At the r2SCAN level, HfAl4C4 (P-3m1) (at 600 K) shows a cubic forces at classical thermal displacements percent of harmonic of 18, a four phonon percent of heat carrying phonons scattering of 8 and a tunnelling percent of conductivity of 7.
According to r2SCAN, Bi2MgPdO6 (P21/c) (at 300 K) has a cubic forces at classical thermal displacements percent of harmonic of 15, a four phonon percent of heat carrying phonons scattering of 6 and a tunnelling percent of conductivity of 13.
According to r2SCAN+rVV10, Ba2GeAs2 (P21/c) (300 K) has a cubic forces at classical thermal displacements percent of harmonic of 20, a four phonon percent of heat carrying phonons scattering of 5 and a tunnelling percent of conductivity of 7.
At the r2SCAN+rVV10 level, MgMnTe2 (P-4m2) (300 K) shows a cubic forces at classical thermal displacements percent of harmonic of 23, a four phonon percent of heat carrying phonons scattering of 31 and a tunnelling percent of conductivity of 0.00.
At the r2SCAN level, Sr2MnN3 (P-1) (at 300 K) shows a cubic forces at classical thermal displacements percent of harmonic of 15, a four phonon percent of heat carrying phonons scattering of 6 and a tunnelling percent of conductivity of 6.
According to r2SCAN, K2NiF4-type potassium tetrafluorozincate (300 K) has a cubic forces at classical thermal displacements percent of harmonic of 27, a four phonon percent of heat carrying phonons scattering of 20 and a tunnelling percent of conductivity of 16.
According to r2SCAN+U, In2AlMoO6 (R3) (300 K) has a cubic forces at classical thermal displacements percent of harmonic of 14, a four phonon percent of heat carrying phonons scattering of 3 and a tunnelling percent of conductivity of 2.
According to r2SCAN, SrCa2F6 (I4/mmm) (300 K) has a cubic forces at classical thermal displacements percent of harmonic of 19, a four phonon percent of heat carrying phonons scattering of 10 and a tunnelling percent of conductivity of 9.
At the r2SCAN level, Sm3AgSiS7 (P63) (300 K) shows a cubic forces at classical thermal displacements percent of harmonic of 17, a four phonon percent of heat carrying phonons scattering of 6 and a tunnelling percent of conductivity of 10.
According to r2SCAN, Ba3Sc2O5F2 (I4/mmm) (300 K) has a cubic forces at classical thermal displacements percent of harmonic of 15, a four phonon percent of heat carrying phonons scattering of 14 and a tunnelling percent of conductivity of 10.
According to r2SCAN, double perovskite Ba2ErSbO6 (600 K) has a cubic forces at classical thermal displacements percent of harmonic of 20, a four phonon percent of heat carrying phonons scattering of 27 and a tunnelling percent of conductivity of 16.
According to r2SCAN, Ca2Pd3O8 (R-3m) (600 K) has a cubic forces at classical thermal displacements percent of harmonic of 19, a four phonon percent of heat carrying phonons scattering of 6 and a tunnelling percent of conductivity of 3.
At the r2SCAN level, LaAs2P (Pm) (at 600 K) shows a cubic forces at classical thermal displacements percent of harmonic of 26, a four phonon percent of heat carrying phonons scattering of 11 and a tunnelling percent of conductivity of 2.
According to r2SCAN+rVV10, DySBr (Pmmn) (300 K) has a cubic forces at classical thermal displacements percent of harmonic of 19, a four phonon percent of heat carrying phonons scattering of 24 and a tunnelling percent of conductivity of 2.
According to r2SCAN, ScIn3S6 (R3) (at 600 K) has a cubic forces at classical thermal displacements percent of harmonic of 27, a four phonon percent of heat carrying phonons scattering of 13 and a tunnelling percent of conductivity of 23.
At the r2SCAN level, garnet-type Ca3In2Si3O12 (600 K) shows a cubic forces at classical thermal displacements percent of harmonic of 20, a four phonon percent of heat carrying phonons scattering of 8 and a tunnelling percent of conductivity of 39.
According to r2SCAN, CaFeOSe (Cmc21) (300 K) has a cubic forces at classical thermal displacements percent of harmonic of 22, a four phonon percent of heat carrying phonons scattering of 9 and a tunnelling percent of conductivity of 3.
At the r2SCAN level, Mg(HSeO3)2 (P21/c) (at 300 K) shows a cubic forces at classical thermal displacements percent of harmonic of 17, a four phonon percent of heat carrying phonons scattering of 22 and a tunnelling percent of conductivity of 12.
According to r2SCAN, Mg3ZnO4 (P4/mmm) (300 K) has a cubic forces at classical thermal displacements percent of harmonic of 13, a four phonon percent of heat carrying phonons scattering of 8 and a tunnelling percent of conductivity of 3.
At the r2SCAN level, BaZn2Si2O7 (Cmcm) (600 K) shows a cubic forces at classical thermal displacements percent of harmonic of 21, a four phonon percent of heat carrying phonons scattering of 20 and a tunnelling percent of conductivity of 31.
According to r2SCAN, monocalcium aluminate (P21/m) (600 K) has a cubic forces at classical thermal displacements percent of harmonic of 15, a four phonon percent of heat carrying phonons scattering of 7 and a tunnelling percent of conductivity of 11.
At the r2SCAN level, B19 VPt (Pmma) (300 K) shows a cubic forces at classical thermal displacements percent of harmonic of 14, a four phonon percent of heat carrying phonons scattering of 6 and a tunnelling percent of conductivity of 0.00.
At the r2SCAN level, TmWO4Cl (P-1) (at 300 K) shows a cubic forces at classical thermal displacements percent of harmonic of 14, a four phonon percent of heat carrying phonons scattering of 13 and a tunnelling percent of conductivity of 10.
At the r2SCAN level, SnTa2O6 (C2/c) (300 K) shows a cubic forces at classical thermal displacements percent of harmonic of 15, a four phonon percent of heat carrying phonons scattering of 17 and a tunnelling percent of conductivity of 15.
According to r2SCAN+rVV10, Bi2In2Te5 (P-3m1) (at 300 K) has a cubic forces at classical thermal displacements percent of harmonic of 26, a four phonon percent of heat carrying phonons scattering of 26 and a tunnelling percent of conductivity of 19.
According to r2SCAN, Ba4GaSbO8 (Cmmm) (600 K) has a cubic forces at classical thermal displacements percent of harmonic of 23, a four phonon percent of heat carrying phonons scattering of 15 and a tunnelling percent of conductivity of 20.
According to r2SCAN, Mg4Nb2O9 (P-3c1) (600 K) has a cubic forces at classical thermal displacements percent of harmonic of 21, a four phonon percent of heat carrying phonons scattering of 11 and a tunnelling percent of conductivity of 23.
At the r2SCAN level, SrHfO3 (R-3) (at 600 K) shows a cubic forces at classical thermal displacements percent of harmonic of 20, a four phonon percent of heat carrying phonons scattering of 8 and a tunnelling percent of conductivity of 11.
According to r2SCAN, Ba2Sr2Y2Cu6O13 (Fmm2) (300 K) has a cubic forces at classical thermal displacements percent of harmonic of 20, a four phonon percent of heat carrying phonons scattering of 12 and a tunnelling percent of conductivity of 28.
At the r2SCAN level, zircon-type gadolinium vanadate (600 K) shows a cubic forces at classical thermal displacements percent of harmonic of 19, a four phonon percent of heat carrying phonons scattering of 12 and a tunnelling percent of conductivity of 11.
According to r2SCAN, Sr3CaIr2O9 (P21/c) (at 300 K) has a cubic forces at classical thermal displacements percent of harmonic of 15, a four phonon percent of heat carrying phonons scattering of 8 and a tunnelling percent of conductivity of 16.
At the r2SCAN level, double perovskite Ca2AlNbO6 (300 K) shows a cubic forces at classical thermal displacements percent of harmonic of 13, a four phonon percent of heat carrying phonons scattering of 7 and a tunnelling percent of conductivity of 11.